Calculated properties

When HCOOH(ads) on Ru(0001) precovered with cyclopentadienyl (Cp) groups at 1.3 per nm² (1.59 nm² cell) is calculated with rev-vdW-DF2 (remark: this method missed its lab check on clean surfaces; the clean surface's cell may differ in width), the adsorption energy relative to that on the clean surface (positive = destabilized) is 0.01 eV.
We ran rev-vdW-DF2 on Mo(N(CH₃)₂)4 on Mo(321) with 10.8 O atoms per nm² preadsorbed (1.67 nm² cell) (remark: this method missed its lab check on clean surfaces; the layer rearranges into a higher form than its reference, and a lower one may exist; an adsorbed state may be short-lived) and found that its adsorption energy relative to that on the clean surface (positive = destabilized) is 1.09 eV.
When O₂ adsorbed on Rh(111) already carrying 3.0 PF₃ adsorbates per square nanometre (1.01 nm² cell) is calculated with optB88-vdW//rev-vdW-DF2 (remark: the same calculation in rev-vdW-DF2 missed its lab check on clean surfaces; an adsorbed state may be short-lived), the adsorption energy relative to that on the clean surface (positive = destabilized) is -0.01 eV.
We ran r²SCAN+rVV10//rev-vdW-DF2 on H2O adsorbed on Ir(211) precovered with 1.6 (EtCp) per nm² (1.82 nm² cell) (remark: the same calculation in rev-vdW-DF2 missed its lab check on clean surfaces; the clean surface's cell may differ in width) and found that its adsorption energy relative to that on the clean surface (positive = destabilized) is 0.10 eV.
We ran r²SCAN+rVV10//rev-vdW-DF2 on MoO₂Cl adsorbed on the Si-terminated Mo₃Si(110) surface pre-covered by 11.8 O nm⁻² (1.35 nm² cell) (remark: the same calculation in rev-vdW-DF2 missed its lab check on clean surfaces; the surface itself rearranges; the layer rearranges into a higher form than its reference, and a lower one may exist; the layer has a lower arrangement that the search missed; the clean surface was searched harder than the layer) and found that its adsorption energy relative to that on the clean surface (positive = destabilized) is 0.11 eV.
We ran RPBE//rev-vdW-DF2 on Al(CH₃)₂ on iodine-covered, Al-terminated θ-CuAl₂(001) (I coverage 6.8 nm⁻²) (1.46 nm² cell) (remark: the same calculation in rev-vdW-DF2 missed its lab check on clean surfaces; it binds differently on the clean surface) and found that its adsorption energy relative to that on the clean surface (positive = destabilized) is -0.37 eV.
We ran optB88-vdW//rev-vdW-DF2 on dmap adsorbed on Ni/Si-terminated NiSi(111) precovered with 13.0 Si per nm² (1.54 nm² cell, dmap: 1-dimethylamino-2-propoxide) (remark: the same calculation in rev-vdW-DF2 missed its lab check on clean surfaces; the search may have missed a lower arrangement of the layer; the clean surface's cell may differ in width) and found that its adsorption energy relative to that on the clean surface (positive = destabilized) is 0.43 eV.